First-principles data

## amorphous SiO2 surface with an OH density of 4.1 nm⁻², tetrakis(dimethylamido)hafnium adsorbed on a full inhibitor layer of 1,3-diisopropylimidazol-2-ylidene (bound by IiPr + H* → C9H17N2*; 0.7 per nm²), surface cell area 1.45 nm²
r2SCAN+rVV10 results
remark: one patch of a glass that a learned potential made; the slab has a lower form
shortest distance from the molecule's N to the surface's H: 1.53 Å
shortest distance from the molecule's Hf to the surface's O: 2.27 Å
height of the precursor's Hf above the undisturbed layer's top heavy atom: -0.1 Å
net Bader charge of the adsorbed molecule: 0.08 e

## β-Si3N4(0001) with 6.0 OH/nm² and 6.0 NH/nm², (ethylcyclopentadienyl)(pyrrolyl)ruthenium adsorbed, surface cell area 1.50 nm²
r2SCAN+rVV10 results
remark: the slab has a lower form
shortest distance from the molecule's N to the surface's H: 1.63 Å
net Bader charge of the adsorbed molecule: 0.09 e